{"formula": "amorphous InGaZnO4 generated with a cooling rate of 270 K/ps", "case": "O atom (bonded to 1 In and 2 Ga; 3.63 Å from the defect) at an O vacancy (charge +2; the missing O was bonded to 1 In, 1 Ga and 1 Zn; nearest metals Zn at 1.7 Å, In at 2.1 Å, Ga at 2.9 Å, Zn at 3.2 Å and Zn at 3.5 Å)", "xc": "r²SCAN", "remark": "not checked against measurements; a learned potential made the glass; includes a lasting rearrangement of the glass; without the cell's charged background, about 0.2 eV higher per unit of positive charge; with the core hole its sign may differ", "initial-state O 1s binding-energy shift (relative to its element's mean in the defect-free film) [eV]": 0.36, "initial-state O 1s binding-energy shift (relative to the same atom without the defect) [eV]": 0.56}